the reaction cyclo[C(C)CHCHC(CC)CHCH]* → cyclo[C(C)CCHC(CC)CHCH]* + H* on Ru(0001) by optB88-vdW//rev-vdW-DF2 (remark: the same calculation in rev-vdW-DF2 missed its lab check) → forward barrier E_a,fwd, referenced to the adsorbed reactant 1.08 eV